Computed values

Formula & Space group & Method & Magnetization M [μ_B/atom] \\
\hline
trigonal Ba$_4$Ir$_2$O$_9$ (barium iridium oxide) & P$\bar{3}$m1 & r2SCAN meta-GGA & 0.27 \\